Simulation summary

Ti3TaAl8 (Imm2, #44), +2% equibiaxial strain in (010), other strain components zero | PBEsol | calculated E_gap 0.00 eV